Relaxed structures from a DFT study of the reaction O-SiH2(NHtBu)* + H2O → O-SiH2(OH)* + tBuNH2 (co-reactant's ligand exchange; following O-H* + SiH2(NHtBu)2 → O-SiH2(NHtBu)* + tBuNH2; the grafted Si is bonded to one O of the surface) on hydroxylated α-Al2O3(0001), with 15.3 bridging OH per nm²

They can include metastable forms, forms that only their symmetry keeps from distorting, and reference structures, such as a clean host or a free molecule. Many lattices were held, and may come from another functional. Learned potentials proposed many of the starting structures, and made any amorphous part.

A slab (49 Al, 4 C, 32 H, 1 N, 84 O and 1 Si atoms), relaxed in r2SCAN+rVV10 with the first 35 atoms held:
171
Lattice="12.5758 0 0 -6.2879 10.891 0 0 0 25" pbc="T T F"
Al 0.001 0 6
Al 8.085 1.556 6
Al 3.594 3.112 6
Al -0.897 4.668 6
Al 7.187 6.224 6
Al 2.696 7.78 6
Al -1.796 9.335 6
O 11.002 0.59 6.137
O 1.299 1.069 6.137
O 3.871 1.453 6.137
O 6.511 2.146 6.137
O 9.383 2.625 6.137
O -0.621 3.009 6.137
O 2.019 3.702 6.137
O 4.892 4.181 6.137
O 7.464 4.565 6.137
O -2.472 5.258 6.137
O 0.401 5.737 6.137
O 2.972 6.121 6.137
O 5.612 6.814 6.137
O -4.091 7.293 6.137
O -1.519 7.677 6.137
O 1.121 8.369 6.137
O 3.994 8.848 6.137
O 6.565 9.233 6.137
O -3.37 9.925 6.137
O -0.498 10.404 6.137
O 2.074 10.789 6.137
Al 5.391 1.038 7.002
Al 0.899 2.594 7.002
Al 8.984 4.149 7.002
Al 4.492 5.705 7.002
Al 0.001 7.261 7.002
Al -4.491 8.817 7.002
Al 3.594 10.373 7.002
Al 2.696 0.519 7.278
Al 10.78 2.075 7.278
Al 6.289 3.631 7.278
Al 1.798 5.187 7.279
Al -2.694 6.742 7.278
Al 5.39 8.298 7.279
Al 0.899 9.855 7.277
O 4.277 0.066 8.278
O 6.789 0.559 8.276
O 9.599 0.932 8.277
O -0.214 1.622 8.276
O 2.298 2.115 8.275
O 5.108 2.487 8.277
O 7.869 3.178 8.278
O 10.38 3.672 8.273
O 0.618 4.045 8.276
O 3.377 4.736 8.282
O 5.888 5.226 8.274
O 8.7 5.6 8.276
O -1.112 6.29 8.278
O 1.399 6.784 8.277
O 4.205 7.153 8.283
O 6.97 7.846 8.277
O -3.093 8.338 8.275
O -0.281 8.711 8.277
O 2.478 9.402 8.278
O 4.991 9.894 8.276
O -4.773 10.267 8.276
Al 0.003 0 9.148
Al 8.088 1.555 9.149
Al 3.595 3.11 9.148
Al -0.896 4.666 9.148
Al 7.185 6.221 9.148
Al 2.693 7.781 9.15
Al -1.794 9.333 9.146
Al 5.391 1.036 9.605
Al 0.898 2.597 9.607
Al 8.982 4.151 9.605
Al 4.484 5.705 9.611
Al 0 7.261 9.607
Al -4.493 8.818 9.605
Al 3.593 10.373 9.607
O -0.628 3.233 10.445
O 8.363 0.12 10.461
O 11.188 0.479 10.462
O 1.113 0.966 10.461
O 3.873 1.674 10.459
O 6.699 2.031 10.464
O 9.196 2.52 10.46
O 2.213 3.585 10.462
O 4.71 4.074 10.461
O 7.464 4.789 10.458
O -2.286 5.145 10.46
O 0.22 5.64 10.467
O 2.955 6.338 10.481
O 5.8 6.7 10.457
O 8.298 7.187 10.458
O -1.522 7.901 10.457
O 1.307 8.255 10.469
O 3.807 8.74 10.456
O 6.566 9.46 10.457
O -3.185 9.814 10.461
O -0.682 10.297 10.461
Al 2.697 0.517 11.381
Al 10.782 2.078 11.377
Al 6.296 3.628 11.38
Al 1.796 5.167 11.41
Al -2.7 6.738 11.376
Al 5.399 8.302 11.379
Al 0.904 9.85 11.381
Al 12.555 0.026 11.718
Al 8.066 1.574 11.718
Al 3.582 3.123 11.712
Al -0.911 4.689 11.711
Al 7.163 6.244 11.715
Al 2.688 7.789 11.713
Al -1.82 9.354 11.709
O 0.621 4.216 12.533
O 4.244 7.323 12.527
O 6.946 0.435 12.607
H 4.827 0.598 12.639
O 9.609 1.104 12.562
O -0.418 1.553 12.618
O 2.459 1.997 12.611
H 0.33 2.178 12.626
O 5.124 2.647 12.559
O 7.665 3.096 12.623
O -2.039 3.56 12.604
H 8.421 3.709 12.645
O 3.192 4.642 12.623
O 6.045 5.107 12.605
H 3.939 5.267 12.626
O 8.705 5.767 12.561
O -1.325 6.218 12.612
H -0.611 6.878 12.598
O 6.771 7.769 12.617
O -2.944 8.222 12.6
H 7.53 8.38 12.64
O -0.279 8.874 12.561
O 2.274 9.309 12.624
O 5.141 9.784 12.598
O -4.766 10.439 12.561
O -2.215 10.874 12.622
O 1.606 6.683 12.708
H 3.033 9.919 12.659
H 7.349 0.148 13.432
H 2.869 1.691 13.425
H -1.623 3.257 13.417
H 6.452 4.821 13.428
H -2.552 7.939 13.43
H 5.519 9.486 13.431
H 9.775 1.372 13.467
H 5.299 2.908 13.463
H 0.798 4.468 13.468
H 8.872 6.033 13.465
H 4.387 7.509 13.455
H -0.146 9.156 13.468
H -4.603 10.698 13.468
Si 1.62 6.72 14.336
H 2.262 4.556 14.816
H 2.891 7.317 14.829
H 0.508 7.537 14.882
H -1.216 4.863 15.004
N 1.43 5.12 14.972
H 0.249 2.733 15.128
C -0.806 5.114 15.986
H 1.699 2.738 16.144
C 0.669 3.104 16.069
C 0.639 4.633 16.117
H -0.878 6.198 16.102
H -1.424 4.65 16.76
H 0.1 2.678 16.899
C 1.233 5.123 17.442
H 2.269 4.789 17.544
H 1.223 6.217 17.482
H 0.663 4.745 18.297

A slab (49 Al, 4 C, 32 H, 1 N, 84 O and 1 Si atoms), relaxed in r2SCAN+rVV10 with the first 35 atoms held:
171
Lattice="12.5758 0 0 -6.2879 10.891 0 0 0 25" pbc="T T F"
Al 0.001 0 6
Al 8.085 1.556 6
Al 3.594 3.112 6
Al -0.897 4.668 6
Al 7.187 6.224 6
Al 2.696 7.78 6
Al -1.796 9.335 6
O 11.002 0.59 6.137
O 1.299 1.069 6.137
O 3.871 1.453 6.137
O 6.511 2.146 6.137
O 9.383 2.625 6.137
O -0.621 3.009 6.137
O 2.019 3.702 6.137
O 4.892 4.181 6.137
O 7.464 4.565 6.137
O -2.472 5.258 6.137
O 0.401 5.737 6.137
O 2.972 6.121 6.137
O 5.612 6.814 6.137
O -4.091 7.293 6.137
O -1.519 7.677 6.137
O 1.121 8.369 6.137
O 3.994 8.848 6.137
O 6.565 9.233 6.137
O -3.37 9.925 6.137
O -0.498 10.404 6.137
O 2.074 10.788 6.137
Al 5.39 1.038 7.002
Al 0.899 2.594 7.002
Al 8.984 4.149 7.002
Al 4.492 5.705 7.002
Al 0.001 7.261 7.002
Al -4.49 8.817 7.002
Al 3.594 10.373 7.002
Al 2.695 0.519 7.278
Al 10.78 2.075 7.279
Al 6.289 3.631 7.278
Al 1.797 5.187 7.279
Al -2.694 6.742 7.278
Al 5.39 8.299 7.28
Al 0.899 9.855 7.277
O 4.277 0.066 8.278
O 6.789 0.559 8.276
O 9.599 0.932 8.277
O -0.214 1.622 8.277
O 2.298 2.115 8.275
O 5.108 2.487 8.277
O 7.869 3.178 8.279
O 10.38 3.672 8.274
O 0.618 4.045 8.277
O 3.377 4.736 8.282
O 5.888 5.226 8.274
O 8.7 5.6 8.276
O -1.112 6.29 8.279
O 1.399 6.784 8.277
O 4.205 7.153 8.283
O 6.97 7.847 8.278
O -3.093 8.339 8.275
O -0.281 8.711 8.277
O 2.478 9.403 8.278
O 4.991 9.894 8.276
O -4.773 10.268 8.276
Al 0.003 0.001 9.149
Al 8.087 1.555 9.149
Al 3.595 3.11 9.149
Al -0.896 4.666 9.149
Al 7.185 6.222 9.148
Al 2.693 7.781 9.149
Al -1.794 9.333 9.147
Al 5.391 1.037 9.606
Al 0.898 2.597 9.608
Al 8.982 4.151 9.605
Al 4.485 5.705 9.611
Al 0 7.261 9.607
Al -4.493 8.818 9.605
Al 3.593 10.374 9.607
O -0.627 3.234 10.446
O 8.363 0.12 10.46
O 11.189 0.48 10.463
O 1.114 0.966 10.462
O 3.873 1.674 10.459
O 6.699 2.031 10.463
O 9.196 2.52 10.46
O 2.212 3.585 10.463
O 4.71 4.073 10.46
O 7.464 4.789 10.458
O -2.286 5.145 10.461
O 0.22 5.641 10.468
O 2.956 6.338 10.481
O 5.8 6.7 10.457
O 8.297 7.187 10.458
O -1.522 7.901 10.457
O 1.307 8.255 10.469
O 3.807 8.74 10.455
O 6.566 9.461 10.457
O -3.185 9.814 10.461
O -0.682 10.297 10.461
Al 2.696 0.518 11.382
Al 10.781 2.078 11.377
Al 6.295 3.628 11.38
Al 1.795 5.168 11.412
Al -2.7 6.738 11.376
Al 5.4 8.302 11.379
Al 0.903 9.851 11.381
Al 12.555 0.026 11.719
Al 8.066 1.574 11.717
Al 3.582 3.124 11.712
Al -0.911 4.689 11.713
Al 7.163 6.245 11.715
Al 2.688 7.79 11.712
Al -1.821 9.355 11.71
O 0.621 4.217 12.536
O 4.244 7.323 12.527
O 6.945 0.435 12.606
H 4.828 0.598 12.639
O 9.608 1.103 12.562
O -0.419 1.553 12.619
O 2.459 1.998 12.612
H 0.329 2.179 12.63
O 5.124 2.648 12.559
O 7.665 3.095 12.623
O -2.039 3.559 12.605
H 8.421 3.709 12.646
O 3.192 4.643 12.623
O 6.044 5.107 12.605
H 3.94 5.268 12.626
O 8.705 5.767 12.561
O -1.326 6.218 12.614
H -0.612 6.878 12.599
O 6.771 7.769 12.617
O -2.944 8.222 12.6
H 7.53 8.38 12.64
O -0.279 8.874 12.56
O 2.273 9.309 12.623
O 5.141 9.784 12.598
O -4.767 10.441 12.562
O -2.216 10.874 12.622
O 1.606 6.685 12.707
H 3.032 9.919 12.659
H 7.346 0.149 13.432
H 2.872 1.692 13.425
H -1.619 3.254 13.415
H 6.454 4.82 13.426
H -2.551 7.939 13.43
H 5.519 9.486 13.431
H 9.774 1.372 13.466
H 5.297 2.912 13.463
H 0.792 4.468 13.473
H 8.872 6.033 13.465
H 4.386 7.51 13.455
H -0.146 9.155 13.467
H -4.605 10.704 13.469
Si 1.621 6.728 14.335
H 2.27 4.565 14.797
H 2.887 7.337 14.827
H 0.505 7.538 14.881
N 1.44 5.126 14.971
H -1.201 4.779 15.097
H 0.333 2.721 15.243
C -0.766 5.099 16.049
H -0.861 6.186 16.101
H 1.808 2.799 16.223
C 0.766 3.133 16.16
C 0.695 4.662 16.156
H -1.346 4.668 16.869
H 0.229 2.72 17.019
C 1.309 5.217 17.445
H 1.275 6.311 17.442
H 2.355 4.91 17.534
H 0.769 4.861 18.329

A slab (49 Al, 4 C, 32 H, 1 N, 84 O and 1 Si atoms), relaxed in r2SCAN+rVV10 with the first 35 atoms held:
171
Lattice="12.5758 0 0 -6.2879 10.891 0 0 0 25" pbc="T T F"
Al 0.001 0 6
Al 8.085 1.556 6
Al 3.594 3.112 6
Al -0.897 4.668 6
Al 7.187 6.224 6
Al 2.696 7.78 6
Al -1.796 9.335 6
O 11.002 0.59 6.137
O 1.299 1.069 6.137
O 3.871 1.453 6.137
O 6.511 2.146 6.137
O 9.383 2.625 6.137
O -0.621 3.009 6.137
O 2.019 3.702 6.137
O 4.892 4.181 6.137
O 7.464 4.565 6.137
O -2.472 5.258 6.137
O 0.401 5.737 6.137
O 2.972 6.121 6.137
O 5.612 6.814 6.137
O -4.091 7.293 6.137
O -1.519 7.677 6.137
O 1.121 8.369 6.137
O 3.994 8.848 6.137
O 6.565 9.233 6.137
O -3.37 9.925 6.137
O -0.498 10.404 6.137
O 2.074 10.789 6.137
Al 5.391 1.038 7.002
Al 0.899 2.594 7.002
Al 8.984 4.149 7.002
Al 4.492 5.705 7.002
Al 0.001 7.261 7.002
Al -4.491 8.817 7.002
Al 3.594 10.373 7.002
Al 2.696 0.519 7.278
Al 10.78 2.075 7.278
Al 6.289 3.631 7.278
Al 1.798 5.187 7.279
Al -2.694 6.742 7.278
Al 5.39 8.299 7.279
Al 0.899 9.855 7.277
O 4.277 0.066 8.278
O 6.789 0.559 8.276
O 9.599 0.932 8.277
O -0.214 1.622 8.276
O 2.298 2.115 8.276
O 5.108 2.487 8.277
O 7.869 3.178 8.278
O 10.38 3.672 8.273
O 0.618 4.045 8.277
O 3.377 4.736 8.282
O 5.888 5.226 8.274
O 8.7 5.6 8.276
O -1.112 6.29 8.278
O 1.399 6.783 8.276
O 4.205 7.152 8.282
O 6.971 7.847 8.277
O -3.093 8.338 8.275
O -0.281 8.711 8.277
O 2.479 9.403 8.278
O 4.992 9.894 8.276
O -4.773 10.268 8.276
Al 0.003 0.001 9.149
Al 8.087 1.556 9.149
Al 3.595 3.11 9.149
Al -0.895 4.666 9.148
Al 7.185 6.222 9.148
Al 2.693 7.781 9.149
Al -1.793 9.333 9.146
Al 5.391 1.037 9.606
Al 0.899 2.597 9.608
Al 8.982 4.151 9.604
Al 4.485 5.706 9.611
Al 0 7.261 9.607
Al -4.493 8.819 9.604
Al 3.593 10.374 9.607
O -0.627 3.234 10.446
O 8.363 0.12 10.461
O 11.189 0.48 10.462
O 1.114 0.967 10.462
O 3.873 1.675 10.459
O 6.699 2.031 10.464
O 9.196 2.52 10.46
O 2.212 3.586 10.464
O 4.71 4.074 10.461
O 7.464 4.789 10.458
O -2.285 5.145 10.46
O 0.22 5.641 10.467
O 2.955 6.339 10.481
O 5.801 6.7 10.456
O 8.298 7.187 10.457
O -1.522 7.901 10.456
O 1.307 8.256 10.468
O 3.807 8.74 10.455
O 6.566 9.461 10.456
O -3.185 9.815 10.461
O -0.682 10.298 10.461
Al 2.697 0.518 11.381
Al 10.781 2.078 11.377
Al 6.295 3.629 11.38
Al 1.795 5.168 11.412
Al -2.7 6.739 11.375
Al 5.4 8.302 11.378
Al 0.903 9.85 11.381
Al 12.556 0.026 11.719
Al 8.066 1.574 11.718
Al 3.581 3.125 11.714
Al -0.911 4.69 11.712
Al 7.164 6.245 11.715
Al 2.689 7.79 11.711
Al -1.821 9.356 11.71
O 0.62 4.218 12.537
O 4.245 7.322 12.524
O 6.945 0.434 12.606
H 4.828 0.598 12.64
O 9.608 1.104 12.563
O -0.419 1.553 12.619
O 2.458 1.998 12.611
H 0.33 2.177 12.63
O 5.123 2.648 12.56
O 7.665 3.095 12.623
O -2.038 3.56 12.606
H 8.421 3.709 12.646
O 3.19 4.644 12.626
O 6.046 5.108 12.606
H 3.936 5.27 12.629
O 8.705 5.766 12.56
O -1.325 6.22 12.611
H -0.611 6.881 12.594
O 6.772 7.77 12.617
O -2.945 8.223 12.599
H 7.53 8.381 12.64
O -0.279 8.874 12.559
O 2.274 9.308 12.625
O 5.14 9.784 12.597
O -4.766 10.44 12.561
O -2.215 10.874 12.622
O 1.606 6.686 12.707
H 3.033 9.919 12.66
H 7.344 0.149 13.433
H 2.871 1.691 13.424
H -1.614 3.253 13.414
H 6.456 4.819 13.426
H -2.553 7.938 13.429
H 5.512 9.488 13.433
H 9.77 1.379 13.467
H 5.297 2.913 13.463
H 0.788 4.474 13.472
H 8.872 6.035 13.465
H 4.392 7.5 13.453
H -0.142 9.146 13.468
H -4.604 10.701 13.468
Si 1.625 6.731 14.334
H 2.914 7.289 14.825
H 2.218 4.565 14.882
H 0.54 7.586 14.876
H -1.267 4.918 14.986
N 1.388 5.143 14.989
H 0.178 2.784 15.21
C -0.868 5.209 15.962
H -0.922 6.299 16.024
C 0.575 3.184 16.148
C 0.568 4.714 16.138
H 1.597 2.806 16.27
H -1.504 4.794 16.748
H -0.025 2.799 16.977
H 1.156 6.341 17.447
C 1.143 5.247 17.453
H 2.17 4.896 17.594
H 0.547 4.917 18.31

A slab (49 Al, 4 C, 34 H, 1 N, 85 O and 1 Si atoms), relaxed in r2SCAN+rVV10 with the first 35 atoms held:
174
Lattice="12.5758 0 0 -6.2879 10.891 0 0 0 25" pbc="T T F"
Al 0.001 0 6
Al 8.085 1.556 6
Al 3.594 3.112 6
Al -0.897 4.668 6
Al 7.187 6.224 6
Al 2.696 7.78 6
Al -1.796 9.335 6
O 11.002 0.59 6.137
O 1.299 1.069 6.137
O 3.871 1.453 6.137
O 6.511 2.146 6.137
O 9.383 2.625 6.137
O -0.621 3.009 6.137
O 2.019 3.702 6.137
O 4.892 4.181 6.137
O 7.464 4.565 6.137
O -2.472 5.258 6.137
O 0.401 5.737 6.137
O 2.972 6.121 6.137
O 5.612 6.814 6.137
O -4.091 7.293 6.137
O -1.519 7.677 6.137
O 1.121 8.369 6.137
O 3.994 8.848 6.137
O 6.565 9.233 6.137
O -3.37 9.925 6.137
O -0.498 10.404 6.137
O 2.074 10.789 6.137
Al 5.391 1.038 7.002
Al 0.899 2.594 7.002
Al 8.984 4.149 7.002
Al 4.492 5.705 7.002
Al 0.001 7.261 7.002
Al -4.491 8.817 7.002
Al 3.594 10.373 7.002
Al 2.696 0.519 7.277
Al 10.78 2.074 7.278
Al 6.289 3.631 7.279
Al 1.798 5.187 7.278
Al -2.695 6.743 7.278
Al 5.391 8.299 7.279
Al 0.898 9.855 7.278
O 4.276 0.068 8.275
O 6.789 0.561 8.275
O 9.599 0.932 8.278
O -0.215 1.623 8.278
O 2.297 2.116 8.275
O 5.108 2.489 8.277
O 7.869 3.179 8.281
O 10.38 3.671 8.277
O 0.616 4.045 8.278
O 3.377 4.737 8.282
O 5.89 5.226 8.276
O 8.701 5.599 8.278
O -1.112 6.286 8.279
O 1.398 6.78 8.278
O 4.205 7.152 8.281
O 6.971 7.846 8.277
O -3.093 8.339 8.273
O -0.281 8.709 8.277
O 2.477 9.402 8.278
O 4.991 9.894 8.275
O -4.774 10.268 8.275
Al 0.003 0 9.147
Al 3.596 3.111 9.148
Al -0.897 4.664 9.146
Al 7.188 6.222 9.147
Al 2.692 7.78 9.146
Al -1.794 9.335 9.15
Al 8.086 1.555 9.154
Al 5.389 1.038 9.605
Al 0.899 2.595 9.606
Al 8.982 4.149 9.609
Al 4.487 5.706 9.609
Al -0.005 7.258 9.605
Al -4.489 8.818 9.604
Al 3.591 10.374 9.606
O -1.53 7.892 10.449
O 3.813 8.738 10.449
O 8.36 0.12 10.459
O 11.188 0.477 10.463
O 1.113 0.966 10.462
O 3.871 1.68 10.457
O 6.695 2.034 10.467
O 9.195 2.519 10.467
O -0.627 3.232 10.451
O 2.208 3.59 10.461
O 4.708 4.078 10.463
O 7.468 4.788 10.468
O -2.288 5.146 10.47
O 0.217 5.636 10.475
O 2.958 6.342 10.479
O 5.803 6.7 10.455
O 8.298 7.186 10.458
O 1.308 8.248 10.467
O 6.569 9.46 10.455
O -3.184 9.817 10.456
O -0.687 10.299 10.45
Al 2.701 0.517 11.38
Al 10.777 2.07 11.38
Al 6.291 3.628 11.387
Al 1.801 5.179 11.4
Al -2.699 6.747 11.387
Al 5.405 8.302 11.374
Al 0.896 9.847 11.382
Al 12.559 0.022 11.716
Al 8.056 1.564 11.727
Al 3.575 3.128 11.712
Al -0.91 4.677 11.706
Al 7.164 6.242 11.712
Al 2.702 7.799 11.708
Al -1.816 9.358 11.718
O 0.633 4.206 12.537
O 4.251 7.323 12.524
H -0.196 7.927 12.494
O 6.915 0.425 12.581
H 4.835 0.592 12.646
O 9.604 1.099 12.565
O -0.42 1.544 12.62
O 2.452 1.997 12.605
H 0.34 2.153 12.629
O 5.112 2.663 12.57
O 7.66 3.089 12.632
O -2.027 3.551 12.619
O 3.171 4.649 12.62
O 6.046 5.11 12.612
H 3.921 5.268 12.645
O 8.695 5.791 12.603
O -1.275 6.223 12.575
O 6.774 7.771 12.615
O -2.939 8.225 12.592
H 7.532 8.383 12.625
O -0.27 8.896 12.563
O 2.293 9.319 12.601
O 5.143 9.781 12.595
H 3.046 9.936 12.627
O -4.764 10.437 12.559
O -2.216 10.879 12.615
H 8.419 3.697 12.665
O 1.607 6.701 12.71
H 7.207 0.1 13.436
H 2.864 1.702 13.422
H -1.601 3.22 13.416
H 6.47 4.818 13.424
H 5.519 9.485 13.429
H 9.762 1.357 13.474
H 5.259 2.964 13.467
H 0.824 4.382 13.462
H -1.58 6.176 13.493
H 8.768 6.181 13.478
H 4.43 7.468 13.453
H -2.66 8.054 13.501
H -4.592 10.69 13.466
H 0.471 8.575 14.244
Si 1.677 6.635 14.332
H 1.11 5.353 14.846
H 3.06 6.696 14.877
N 0.706 7.921 15.004
O -1.908 7.072 15.095
H -0.939 7.365 15.15
H 2.27 10.147 15.141
H -0.243 10.311 15.678
H 3.222 8.823 15.804
H -2.164 6.811 15.983
C 2.373 9.482 16.003
C 1.084 8.679 16.219
C -0.058 9.648 16.53
H -0.987 9.109 16.734
H 2.605 10.085 16.887
H 2.081 6.997 17.174
C 1.264 7.698 17.374
H 0.184 10.265 17.4
H 0.349 7.12 17.533
H 1.502 8.23 18.299

A slab (49 Al, 4 C, 34 H, 1 N, 85 O and 1 Si atoms), relaxed in r2SCAN+rVV10 with the first 35 atoms held:
174
Lattice="12.5758 0 0 -6.2879 10.891 0 0 0 25" pbc="T T F"
Al 0.001 0 6
Al 8.085 1.556 6
Al 3.594 3.112 6
Al -0.897 4.668 6
Al 7.187 6.224 6
Al 2.696 7.78 6
Al -1.796 9.335 6
O 11.002 0.59 6.137
O 1.299 1.069 6.137
O 3.871 1.453 6.137
O 6.511 2.146 6.137
O 9.383 2.625 6.137
O -0.621 3.009 6.137
O 2.019 3.702 6.137
O 4.892 4.181 6.137
O 7.464 4.565 6.137
O -2.472 5.258 6.137
O 0.401 5.737 6.137
O 2.972 6.121 6.137
O 5.612 6.814 6.137
O -4.091 7.293 6.137
O -1.519 7.677 6.137
O 1.121 8.369 6.137
O 3.994 8.848 6.137
O 6.565 9.233 6.137
O -3.37 9.925 6.137
O -0.498 10.404 6.137
O 2.074 10.789 6.137
Al 5.391 1.038 7.002
Al 0.899 2.594 7.002
Al 8.984 4.149 7.002
Al 4.492 5.705 7.002
Al 0.001 7.261 7.002
Al -4.491 8.817 7.002
Al 3.594 10.373 7.002
Al 2.696 0.519 7.276
Al 10.781 2.075 7.279
Al 6.289 3.631 7.278
Al 1.797 5.187 7.279
Al -2.694 6.742 7.279
Al 5.39 8.298 7.28
Al 0.898 9.855 7.278
O 4.276 0.066 8.273
O 6.79 0.562 8.273
O 9.601 0.933 8.276
O -0.214 1.621 8.277
O 2.297 2.113 8.271
O 5.107 2.488 8.273
O 7.871 3.181 8.278
O 10.381 3.674 8.278
O 0.617 4.043 8.274
O 3.377 4.738 8.281
O 5.89 5.228 8.273
O 8.702 5.601 8.28
O -1.112 6.287 8.28
O 1.399 6.783 8.279
O 4.203 7.151 8.284
O 6.971 7.845 8.279
O -3.094 8.338 8.273
O -0.281 8.708 8.278
O 2.477 9.401 8.282
O 4.991 9.893 8.276
O -4.773 10.266 8.275
Al 8.088 1.559 9.148
Al 3.594 3.111 9.144
Al -0.892 4.664 9.149
Al 7.186 6.222 9.148
Al -1.796 9.334 9.146
Al -6.283 10.889 9.147
Al 2.691 7.78 9.157
Al 5.39 1.042 9.6
Al 0.901 2.592 9.605
Al 8.986 4.156 9.61
Al 4.483 5.705 9.611
Al -0.007 7.255 9.609
Al -4.489 8.817 9.606
Al 3.593 10.37 9.603
O 8.362 0.129 10.45
O -0.625 3.229 10.448
O 2.211 3.584 10.449
O -0.685 10.3 10.442
O 11.187 0.474 10.464
O 1.116 0.961 10.459
O 3.874 1.675 10.454
O 6.699 2.04 10.458
O 9.199 2.523 10.465
O 4.713 4.073 10.45
O 7.465 4.791 10.464
O -2.281 5.149 10.48
O 0.225 5.631 10.466
O 2.95 6.342 10.49
O 5.798 6.701 10.458
O 8.298 7.188 10.467
O -1.531 7.895 10.453
O 1.302 8.245 10.484
O 3.809 8.732 10.453
O 6.567 9.458 10.457
O -3.182 9.812 10.459
Al 2.706 0.512 11.382
Al 10.783 2.07 11.375
Al 6.289 3.629 11.382
Al 1.797 5.169 11.406
Al -2.701 6.743 11.4
Al 5.396 8.303 11.379
Al 0.895 9.865 11.362
Al -0.012 0.021 11.715
Al 8.062 1.578 11.719
Al 3.577 3.126 11.701
Al -0.903 4.673 11.713
Al 7.155 6.246 11.712
Al 2.687 7.773 11.733
Al -1.796 9.354 11.71
O 0.635 4.21 12.533
O 4.243 7.332 12.54
H -0.08 7.967 12.522
O 2.336 9.37 12.546
H 3.094 9.986 12.548
O 6.906 0.444 12.552
H 4.833 0.599 12.635
O 9.604 1.098 12.565
O -0.414 1.543 12.617
O 2.451 1.996 12.594
H 0.342 2.158 12.627
O 5.112 2.662 12.565
O 7.662 3.095 12.629
O -2.023 3.538 12.619
O 3.18 4.648 12.584
O 6.036 5.112 12.605
H 3.923 5.273 12.63
O 8.683 5.778 12.586
O -1.31 6.206 12.562
O 6.768 7.773 12.62
O -2.934 8.233 12.603
H 7.521 8.391 12.631
O -0.25 8.921 12.583
O 5.146 9.786 12.599
O -4.761 10.434 12.564
O -2.208 10.873 12.611
H 8.415 3.711 12.659
O 1.599 6.728 12.797
H 7.103 0.155 13.444
H 2.843 1.732 13.432
H -1.577 3.211 13.406
H 0.929 4.385 13.45
H 6.448 4.824 13.425
H 5.529 9.469 13.422
H 9.758 1.389 13.465
H 5.243 2.974 13.462
H 8.789 6.107 13.48
H -1.074 6.391 13.48
H 4.415 7.408 13.479
H -2.604 8.069 13.489
H -4.603 10.716 13.466
H 1.793 8.974 14.035
Si 1.547 6.516 14.446
H 1.554 4.981 14.63
H 0.385 8.699 14.806
N 1.382 8.497 14.867
O -0.064 6.526 15.072
H 2.895 6.616 15.102
H 3.712 9.797 15.061
H -0.287 5.622 15.317
H 7.936 0.262 15.398
H 3.927 8.252 15.912
C 3.454 9.234 15.965
C 1.936 9.116 16.106
C 1.342 10.52 16.24
H 0.248 10.486 16.267
H 3.864 9.766 16.828
H 7.979 0.112 17.157
H 1.987 7.271 17.247
C 1.559 8.273 17.319
H 0.473 8.175 17.401
H 1.936 8.741 18.233
